Computed values

Calculations on Cl-precovered Mo(110) (8.9 Cl per nm²) with adsorbed NH₂NH (slab area 1.12 × 10⁻¹⁴ cm² per cell) with rev-vdW-DF2 (remark: the layer rearranges into a higher form than its reference, and a lower one may exist) yield a shortest N–Mo bond length between adsorbate and surface of 2.13 Å, a r(N–H) within the adsorbate of 1.03 Å and an intra-adsorbate N–N bond length of 1.44 Å.
Calculations on BuNH2 adsorbed on bare β-Mo2N(001) (molecular adsorption, coverage 0.69 nm⁻²) with r²SCAN+rVV10 (remark: the surface is metastable, as it has a lower form) yield a shortest bond from adsorbate N to surface Mo of 2.28 Å, a maximum adsorption-induced C–N bond length change of 0.023 Å, a maximum adsorption-induced C–H bond length change of 0.013 Å and a largest-magnitude change in C-C bond length on adsorption (signed) of -0.010 Å.
Calculations on CH₃NH₂ on the Si-terminated (110) surface of Mo₃Si with rev-vdW-DF2 yield a shortest N–Mo bond length between adsorbate and surface of 2.31 Å, a r(C–H) within the adsorbate of 1.10 Å, a r(C–N) within the adsorbate of 1.48 Å and a r(N–H) within the adsorbate of 1.02 Å.